Q: What does RPBE//rev-vdW-DF2 give for BCl₂* dissociation to BCl* + Cl* on B/Mo(110) with 23.2 B atoms/nm² (surface cell area 1.12 nm²) (remark: not checked against measurements)?
A: The reaction energy with each species adsorbed separately is -0.85 eV.

Q: What does r2SCAN+rVV10 give for the reaction Ru(tmm)(CO)3 → C7H5O3Ru* + H* (by C-H scission; Ru(tmm)(CO)3 = tricarbonyl(trimethylenemethane)ruthenium) at a full inhibitor layer of pivalic acid (bound by tBuCOOH → C5H9O2* + ½ H2; 3.8 per nm²) on bare Ru(0001) (1.57 nm² cell) (remark: not checked against measurements; the inhibitors move aside, over an unknown barrier)?
A: The E(adsorbed products) − E(separated reactants) is -0.15 eV.

Task: estimate the RPBE//r2SCAN+rVV10 result for the reaction SiH2* → SiH* + H* (decomposition of an adsorbed fragment; the group's H moves to a surface Si atom that is bonded to its site) bridging neighbouring atoms of two dimers in one row (Si and Si) on otherwise clean Si(001) surface in its 2×1 reconstruction under +1.5% in-plane strain (2.44 nm² surface cell) (remark: not checked against measurements; a bare dimer is flat rather than buckled in some state; a state with two lone dangling bonds may have a lower, spin-polarized form; on this stretched face a flat dimer may be lower).
Answer: reaction energy 0.14 eV

Task: estimate the rev-vdW-DF2 result for cyclo[C(CHCH₂)CHCHCHCH]* → cyclo[C(CHCH)CHCHCHCH]* + H* on Rh(211) (remark: not checked against measurements).
Answer: reaction energy with each species adsorbed separately 0.24 eV